Calculated properties

## amorphous SiO₂ with a methylated surface, used as a model of SiOCH, having 2.8 Si-CH₃ and 1.4 OH per square nanometer, reaction O-H* + Ru(cymene)(chd) → O-Ru(chd)(cymene·H)* (Ru(cymene)(chd) = (1,3-cyclohexadiene)(p-cymene)ruthenium) at a full inhibitor layer of (dimethylamino)trimethylsilane (bound by SiMe3(NMe2) + H* → SiC3H9* + C2H7N; 0.7 per nm²), cell footprint 1.45 nm²
r2SCAN+rVV10 results
remark: an unconfirmed saddle; one patch of a glass that a learned potential made; the slab may have a lower form
reacting H···C separation at the transition state: 1.35 Å
reacting Ru···O separation at the transition state: 2.17 Å
reacting O···H separation at the transition state: 1.28 Å
reacting Ru···C separation at the transition state: 3.11 Å